First-principles data

[optB88-vdW] Nb₂Mo₃Si₁₀(001) surface (Fmmm), 11.4 Å slab: electronic DOS in a window of about ±0.2 eV centered on the Fermi energy = 0.398 states/eV per atom
[r²SCAN] scheelite-type ScVO₄, Ni atom occupying a Sc lattice site, site fraction 1/10: cell length a = 4.831 angstrom, unit cell dimension c = 10.66 angstrom, average nearest-neighbor distance at the 8-coordinate dopant site = 2.216 angstrom, volumetric strain based on volume per atom = -0.504 %
[SOGGA] LaRu(11-20) surface (P6₃/mmc), 7.3 Å slab: electron work function = 3.2 eV
[PBEsol] RhCo (P-3m1), (11-20) surface, 7.8 Å film: electron work function = 4.5 eV
[optPBE-vdW] Sr₃Au₂Sn₂ (C2/m) (remark: doubtful: it includes the strain energy of another functional's geometry): ΔEf = -0.8 eV per atom
[PET-OMAD-S (machine-learned potential)] Al₄P₃N (Pm-3m) (remark: doubtful: the cell and its end members may not have kept one structure): formation energy referenced to the Fm-3m phases of AlN and AlP = 396.5 meV per atom
[PBEsol] Co₂TiO₄ (Imma), neutral Ti-on-Co antisite (4-fold site), 28-atom host supercell (remark: not the ground state): electronic DOS in a window of about ±0.4 eV centered on the Fermi energy = 0.533 states/eV per atom, degree of spin polarisation around EF = -73.29 %, net spin magnetisation per cell = 19 μB, largest atomic spin magnetic moment = 2.359 μB
[HSE06] YScO₃(001) surface (Pnma), 8.1 Å slab: E_surf = 1.4 J m⁻²
[PBEsol] Ti₈Mo₄NiRh₃ (Pm-3m): calculated band gap = 0.0 eV
[PBEsol] HfZr₂NbN₄(11-20) surface (R3m), 6.4 Å slab: electronic DOS in a window of about ±0.2 eV centered on the Fermi energy = 0.478 states/eV per atom
[r2SCAN+SOC] Zr₃NbC₂N₂ (R-3m), Mo atom occupying a Nb lattice site, site fraction 1/4 (remark: doubtful: it includes the strain energy of another functional's geometry): ΔE_sub = 1.5 eV
[LDA] ScSbSe (P4/nmm), (110) surface, 10.7 Å film (remark: doubtful: it includes the strain energy of another functional's geometry): E_surf = 0.6 J m⁻²
[r²SCAN] ScAl₂N₃ (Cm), neutral N-site vacancy (site 1 of 6), 36-atom cell, chemical potentials of the pure elements: ΔEf = 4.6 eV
[r²SCAN] Co4NiAl5 (P4/mmm), (110) surface, 8.0 Å film: electron work function = 4.9 eV
[r2SCAN+SOC] Pd₄Au₅(010) surface (Immm), 8.5 Å slab (remark: doubtful: it includes the strain energy of another functional's geometry): E_surf = 1.6 J m⁻²
[HISS] Ti2MoMn3, (110) film, about 8 Å thick, with Co for the outermost Mn: electronic DOS in a window of about ±0.2 eV centered on the Fermi energy = 0.443 states/eV per atom
[PBEsol] Hf₂Ge (I4/mcm), As atom occupying a Ge lattice site, site fraction 1/8: ΔE_sub = -0.5 eV
[r²SCAN] NiAgCu₃ (Cm): electronic DOS in a window of about ±0.4 eV centered on the Fermi energy = 0.508 states/eV per atom, degree of spin polarisation around EF = -34.05 %, largest atomic spin magnetic moment = 0.488 μB
[HSE12s] ordered MgSe₀.₈Te₀.₂(100) surface (I-4m2), 8.6 Å slab: electron affinity = 3.2 eV
[r²SCAN] MgNiSi₃ (I4mm), neutral Si-site vacancy (5-fold site), 25-atom host supercell: electronic DOS in a window of about ±0.4 eV centered on the Fermi energy = 0.337 states/eV per atom
[r²SCAN] Lu₂Sc₂Cu₄O₄SeS₃ (I4mm): ΔEf = -2.1 eV per atom
[HISS] Hf₄RuRh₃(100) surface (I4/mmm), 11.3 Å slab: electron work function = 4.4 eV
[r²SCAN] CaAg2TeSe4 (Imma), neutral Te-on-Ca antisite, 32-atom cell: average nearest-neighbor outward relaxation at the defect site = -0.074 angstrom, greatest distance moved by any host atom = 0.177 angstrom
[EAM (force field)] W3Mo2Ni (Amm2), (010) surface, 6.4 Å film: E_surf = 2.6 J m⁻²